Simulation summary

1. SrZnSi3 (I4mm): r²SCAN (remark: without LO-TO splitting) top optical phonon 351 cm⁻¹